With DFT-r2SCAN, we obtain for an O vacancy with added 2 F near the interface of amorphous ZrO2 on amorphous Al2O3 (0.1 Å into the amorphous Al2O3 from interface 1) (remark: one site in one model; shallow levels aren't counted; includes a wider rearrangement of the stack; its depth differs with its charge) a stable charge state at the VBM of amorphous ZrO2 of 1 e and a defect charge state with the Fermi level at the conduction band edge of amorphous ZrO2 of 0.00 e.